DFT results

In3AlSb4 [Cm, no. 8]
functional: SevenNet-l3i5+D3(BJ) (machine-learned potential)
Debye temperature (elastic): 161.4 K

BaSrZrTiO6 [F-43m, no. 216]
functional: rigid-ion Morse (force field)
Debye temperature (elastic): 556.8 K

InGaN2 [P-4m2]
functional: DFT (PBE)
Debye temperature (elastic): 463.3 K

ThAl2Pt [Cmcm, no. 63]
functional: MACE-MPA-0 (machine-learned potential)
Debye temperature (elastic): 247.5 K

Ga2AsSb [Pmc21]
functional: DFT (r2SCAN)
Debye temperature (elastic): 302.2 K

VTaC2 [P4/mmm]
functional: DFT (PBE)
Debye temperature (elastic): 690.5 K

anti-K2NiF4-type Sr4Sb2O
functional: DFT (PBEsol)
Debye temperature (elastic): 264.7 K

Fe8Co4Ni3Pd [Pmm2, no. 25]
functional: EAM (force field)
Debye temperature (elastic): 332.4 K